First-principles data

Q: What does DFT-PBEsol give for monoclinic intermetallic IrCo₂Pt in C2/m?
A: The mean distance from Ir to its 12 nearest neighbours is 2.613 Å.